Calculated properties

formula  system  functional  volume per cation site (at the transition state) [Å³]  computed band gap (at the transition state) [eV]
ZrO₂ (polar orthorhombic Pca2₁) doped with Mg on 3.12% of the cation sublattice and charge-balanced by vacancies on 1.56% of O sites  (001) film at +1% biaxial strain, one quasi-random Zr31MgO63 cell, uniform polarization reversal through the tetragonal structure  r2SCAN+rVV10  34.40  4.4